Simulation summary

Formula; Symmetry; Method; Calculated smallest valence-to-conduction band gap at the same k-point [eV]
Sc2GaN3; I4/mmm; PBEsol; 0.392